Within HSE06 on r²SCAN geometries, GeTe (space group No. 160) (polar rhombohedral structure, in compression along [2-1-10], other stresses relaxed) (remark: not checked against measurements; a rough estimate, from a coarse k-mesh; in r2SCAN an instability sets in before the peak) is found to have an estimated ideal compressive strength σc (stress at the r2SCAN peak strain) of 16.3 GPa.